## Mg6ZrO8 [Fm-3m], P substituting for O (5-fold site), 1 in 32
optB86b-vdW results
net spin moment of the cell: 0.999 μB
largest spin moment on one atom: 0.342 μB

## BaEu2NiO5 [Immm], La_Ba, site fraction 1/4
r²SCAN results
remark: doubtful
net spin moment of the cell: 57 μB

## YSiTe3 [P-31m], Sb_Te, site fraction 1/18
r2SCAN+D3(BJ) results
net spin moment of the cell: 1 μB
largest spin moment on one atom: 0.270 μB

## Cu2NiSnO4 [P2/m], Co_Cu (site 2 of 2), 12.5% Co-doped
PBEsol results
net spin moment of the cell: 10 μB
largest spin moment on one atom: 1.825 μB

## MnB2GeO6 [R-3], Cd_B, site fraction 1/8
r²SCAN results
net spin moment of the cell: 19 μB
largest spin moment on one atom: 4.457 μB

## Mg3Se2Te [Cc], Sb_Se (site 1 of 2), site fraction 1/16
r²SCAN results
net spin moment of the cell: 1 μB
largest spin moment on one atom: 0.341 μB

## Sc7NiBr12 [R-3], neutral Ni_Sc (next to 6 Br), supercell size: 40 atoms
r²SCAN results
net spin moment of the cell: 1 μB
largest spin moment on one atom: 1.299 μB

## SnS2, Sb substituting for S in a sheet, 1 in 24
r²SCAN results
net spin moment of the cell: 1 μB
largest spin moment on one atom: 0.229 μB

## Y3Fe4Ga4 [I-42m], neutral Ga-on-Fe antisite, 33-atom cell
PBEsol results
remark: doubtful
net spin moment of the cell: 10.29 μB

## Rb2CrF5 [P4/mmm], Se_F (2-fold site), site fraction 1/20
BEEF-vdW results
remark: doubtful: the moment doesn't fit the electron count, so bands are partly filled on this k-mesh
net spin moment of the cell: 0.714 μB
largest spin moment on one atom: 2.788 μB

## 2H delafossite YCuO2, Sb_Cu, site fraction 1/8
LDA results
remark: doubtful: the moment doesn't fit the electron count, so bands are partly filled on this k-mesh
net spin moment of the cell: 0.879 μB
largest spin moment on one atom: 0.208 μB

## thortveitite-type scandium pyrogermanate, W_Ge, site fraction 1/6
r²SCAN results
net spin moment of the cell: 2 μB

## ordered WSe0.5Te1.5 [P-6m2], Bi_W (site 1 of 3), site fraction 1/12
MS-PBEl results
remark: doubtful: the moment doesn't fit the electron count, so bands are partly filled on this k-mesh
net spin moment of the cell: 0.655 μB
largest spin moment on one atom: 0.225 μB

## antifluorite magnesium germanide [Fm-3m], S_Ge, 12.5% S-doped
DD-RSH-CAM results
remark: doubtful
net spin moment of the cell: 0.000 μB

## h-gallium telluride, Mn_Ga, site fraction 1/16
LDA results
net spin moment of the cell: 4.04 μB
largest spin moment on one atom: 3.767 μB

## AgCu2PS4 [Pmn21], Br substituting for S (site 1 of 3), 1 in 16
vdW-DF2 results
net spin moment of the cell: 1 μB
largest spin moment on one atom: 0.250 μB

## iron phosphate [P-1], neutral V_Fe, supercell size: 36 atoms
r²SCAN results
remark: doubtful
net spin moment of the cell: 6 μB
largest spin moment on one atom: 3.955 μB

## In2GaP3 [Pmm2], neutral In vacancy (site 1 of 3), 24-atom cell
SCAN+rVV10 results
remark: doubtful: the moment doesn't fit the electron count, so bands are partly filled on this k-mesh
net spin moment of the cell: 1.333 μB
largest spin moment on one atom: 0.150 μB

## CaY2ZrO6 [R3], Ti substituting for Y (site 2 of 2), 1 in 8
MGGAC results
net spin moment of the cell: 1.003 μB
largest spin moment on one atom: 0.839 μB

## La2FeSnO6 [R-3], Y_La, site fraction 1/6
BEEF-vdW results
remark: not the ground state
net spin moment of the cell: 12 μB
largest spin moment on one atom: 3.569 μB

## ordered Mg0.5Cd0.5S0.75Se0.25 [R3m], Au_Cd (next to 1 S and 3 Se), site fraction 1/8
PBEsol results
remark: doubtful: the moment doesn't fit the electron count, so bands are partly filled on this k-mesh
net spin moment of the cell: 0.556 μB
largest spin moment on one atom: 0.119 μB

## CsCd4P3 [P4/mmm], Ge_P (4-fold site), site fraction 1/12
HSE12s results
remark: doubtful
net spin moment of the cell: 1 μB

## Sc4CdZnO8 [F-43m], neutral Sc vacancy, 28-atom cell
PBEsol+SOC results
net spin moment of the cell: 2.998 μB
largest spin moment on one atom: 0.430 μB
largest orbital moment on one atom, in size: 0.004 μB

## InSb2S4F, Mg_Sb (5-fold site) in a sheet, site fraction 1/8
r²SCAN results
net spin moment of the cell: 1 μB
largest spin moment on one atom: 0.197 μB

## In7P6As [P1], neutral V_In (site 1 of 7), supercell size: 28 atoms
PBEsol+D3(BJ) results
remark: doubtful
net spin moment of the cell: 0.263 μB
largest spin moment on one atom: 0.067 μB

## Mn2CoSn [F-43m], Cr substituting for Mn (next to 4 Mn and 4 Sn), 1 in 16
PBEsol results
remark: doubtful: a reported test of magnetic order or of stability may not show what is said of it
net spin moment of the cell: 22.86 μB

## Mg2Zn4S3Se3 [Cm], neutral V_Zn (site 4 of 4), supercell size: 24 atoms
LDA results
remark: doubtful
net spin moment of the cell: 0.125 μB
largest spin moment on one atom: 0.040 μB

## Li2CuRhO4 [P2/m], neutral V_Rh, supercell size: 32 atoms
r²SCAN results
net spin moment of the cell: 5 μB
largest spin moment on one atom: 0.814 μB

## ordered SrSe0.8Te0.2 [I4/m], Sb_Se, site fraction 1/16
optB88-vdW results
net spin moment of the cell: 0.998 μB

## ordered MoS0.5SeTe0.5 [P-6m2], P_S, 25% P-doped
LDA results
remark: doubtful
net spin moment of the cell: 0.007 μB
largest spin moment on one atom: 0.001 μB

## MgCd3S3Se [Cm], neutral Cd vacancy (next to 2 S and 2 Se), 48-atom cell
AM05 results
remark: doubtful: the moment doesn't fit the electron count, so bands are partly filled on this k-mesh
net spin moment of the cell: 0.752 μB
largest spin moment on one atom: 0.100 μB

## CaSnO3 [R-3], Na substituting for Ca, 1 in 8
r²SCAN results
net spin moment of the cell: 1 μB
largest spin moment on one atom: 0.088 μB